Q: What does r2SCAN give for a neutral In-on-Ni antisite in Ni2MnIn in Fm-3m (32-atom cell, from the pure elements) (remark: doubtful: it includes the strain energy of another functional's geometry)?
A: The formation enthalpy is 1.4 eV.

Q: What does PBEsol give for a Ge substitutional on P (next to 4 Ga) in Ga3AlP4 in Amm2 (on 1 of 16 sublattice sites)?
A: The energy of substitution is 1.6 eV.

Q: What does LDA give for a 2D sheet of ZrTi2SnTe8 in P2/m (3 ML)?
A: The work function φ is 5.3 eV.

Task: estimate the MACE-MPA-0 (machine-learned potential) result for Ti3O2 in R-3c.
Answer: formation energy -2.2 eV per atom

Q: What does r²SCAN+rVV10 give for a (100)-oriented surface of ThOSe in P4/nmm (4.0 Å thick film) (remark: doubtful: it includes the strain energy of another functional's geometry)?
A: The surface energy γ is 0.8 J/m2.

Q: What does PBE give for a Sb substitutional on S in a sheet of GaS (on 1 of 18 sublattice sites)?
A: The energy of substitution is 2.5 eV.

Task: estimate the PBEsol result for a (11-20)-oriented surface of 211 MAX phase Zr2AlC (8.2 Å thick film) (remark: doubtful: it includes the strain energy of another functional's geometry).
Answer: surface energy γ 2.2 J/m2

Q: What does HSE06@PBE give for a Se substitutional on Te (next to 2 Bi and 1 Sb) in a sheet of BiSbTe3 (on 1 of 12 sublattice sites) (remark: doubtful)?
A: The electron affinity is 4.1 eV.